Simulation summary

When Ca₂Pd₂Ru₂Si₃Ge in C2 is calculated with AM05 (remark: doubtful: it includes the strain energy of another functional's geometry), the excess enthalpy over a mechanical mixture of I4̄m2 CaPdRuGe₂ and I4̄m2 CaPdRuSi₂ is -1.135 meV/atom. We ran AM05 on CaPdRuSiGe in C222₁ (remark: doubtful: it includes the strain energy of another functional's geometry) and found that its excess enthalpy over a mechanical mixture of I4̄m2 CaPdRuGe₂ and I4̄m2 CaPdRuSi₂ is -4.084 meV/atom.